First-principles data

Crystal & Case & Functional & Remark & Result \\
\hline
reduced-density amorphous InGaZnO$_4$ (ρ = 5.53 g cm⁻³) & Zn atom (bonded to 4 O; 3.48 Å from the defect) at an O vacancy (charge +2; the missing O was bonded to 1 In, 2 Ga and 1 Zn; nearest metals In at 2.4 Å, Ga at 2.5 Å, Zn at 2.5 Å, Ga at 2.7 Å and Ga at 3.3 Å) & r2SCAN & such values missed their lab check; a learned potential made the glass & quadrupole coupling C_Q of ⁶⁷Zn 30.1 MHz; field-gradient asymmetry η 0.53 \\
the reaction NH3* + O* → NH2* + OH* on Mo(110) precovered with 10.7 O per nm² & 1.12 nm² cell & RPBE//rev-vdW-DF2 & not checked against measurements; the layer has a lower arrangement that the search missed & reaction energy (each species adsorbed separately) 0.50 eV \\
Cu(111) with adsorbed CH$_3$F & - & r2SCAN+rVV10//rev-vdW-DF2 & the same calculation in rev-vdW-DF2 missed its lab check & adsorption energy (negative if bound) -0.28 eV; formation energy (against CH4(g), HF(g) and H2(g)) 0.93 eV \\
isolated H atom on a freestanding graphene monolayer with a single C vacancy defect & - & RPBE-D3(0) on r2SCAN+rVV10 geometries & barely checked against measurements & binding energy (at its deepest site, against the free atom, positive if bound) 4.40 eV; energy relative to ½ H2 (at its deepest site) -2.11 eV; energy relative to an adatom on the pristine sheet (at its deepest site) -3.57 eV \\